PBEsol at r2SCAN's lattice gives Cu on Zn's site next to Na on Zn's site in wurtzite ZnO (P63mc) (charge -1, Cs symmetry, atom: the defect's Na, with 4 O as neighbours) an ω_E (stiffest axis, all other atoms clamped) of 269 1/cm.
r²SCAN predicts that an ordered substitutional alloy with Be occupying 1/16 of the Ge sites in germanium (Fd-3m) (neutral Ge15Be cell of symmetry R3m) has an average lattice parameter a referred to the host unit cell of 5.623 Å.